At the G0W0 with spin-orbit coupling level, TaLaN₃ [#14] shows a calculated bandgap energy of 1.24 eV.
According to an optimally tuned hybrid with spin-orbit coupling, ZrCu₂Ba₂Se₅ [#12] has a calculated bandgap energy of 0.94 eV.
At the HSE06 hybrid DFT level, Lu4Zr3O12 [P-1] shows a calculated bandgap energy of 5.83 eV.
At the HSE06+D3 level, GaCu₂BSe₄ [#82] shows a calculated bandgap energy of 2.35 eV.